{"formula": "tetragonal CsN3(100)/monoclinic BiVO4(11-1) heterojunction", "xc": "r2SCAN+rVV10 with HSE06 band edges", "valence band discontinuity ΔEv (positive if higher in CsN3) [eV]": 0.104, "conduction band discontinuity ΔEc (positive if higher in CsN3) [eV]": 2.37}
{"formula": "orthorhombic Ca2Sn(100)/hexagonal AlN(10-10) heterojunction", "xc": "r2SCAN+rVV10 with HSE06 band edges", "valence band discontinuity ΔEv (positive if higher in Ca2Sn) [eV]": 3.75, "conduction band discontinuity ΔEc (positive if higher in Ca2Sn) [eV]": -1.51}
{"formula": "orthorhombic MoO3(100)/tetragonal SnO(001) heterojunction, fit 2", "xc": "r2SCAN+rVV10 with HSE06 band edges", "valence band discontinuity ΔEv (positive if higher in MoO3) [eV]": -2.53, "conduction band discontinuity ΔEc (positive if higher in MoO3) [eV]": 0.429}
{"formula": "hexagonal WS2(0001)/monoclinic ScAl3N4(010) [wurtzite (11-20)] heterojunction", "xc": "r2SCAN+rVV10 with HSE06 band edges", "valence band discontinuity ΔEv (positive if higher in WS2) [eV]": 0.686, "conduction band discontinuity ΔEc (positive if higher in WS2) [eV]": -2.85}
{"formula": "orthorhombic Sc2Te3(001)/orthorhombic Ag3PS4(100) heterojunction", "xc": "r2SCAN+rVV10 with HSE06 band edges", "valence band discontinuity ΔEv (positive if higher in Sc2Te3) [eV]": 2.34, "conduction band discontinuity ΔEc (positive if higher in Sc2Te3) [eV]": 0.377}
{"formula": "orthorhombic Ca2GeO4(010)/tetragonal ZrO2(100) heterojunction", "xc": "r2SCAN+rVV10 with HSE06 band edges", "valence band discontinuity ΔEv (positive if higher in Ca2GeO4) [eV]": -0.178, "conduction band discontinuity ΔEc (positive if higher in Ca2GeO4) [eV]": -0.418}
{"formula": "tetragonal CdZnTe2(001) [zincblende (100)]/tetragonal NdOCl(001) heterojunction", "xc": "r2SCAN+rVV10 with HSE06 band edges", "remark": "4f levels left out", "valence band discontinuity ΔEv (positive if higher in CdZnTe2) [eV]": 3.04, "conduction band discontinuity ΔEc (positive if higher in CdZnTe2) [eV]": -1.37}
{"formula": "tetragonal SnO2(110)/orthorhombic Ag3PS4(100) heterojunction", "xc": "r2SCAN+rVV10 with HSE06 band edges", "valence band discontinuity ΔEv (positive if higher in SnO2) [eV]": -2.31, "conduction band discontinuity ΔEc (positive if higher in SnO2) [eV]": -1.75}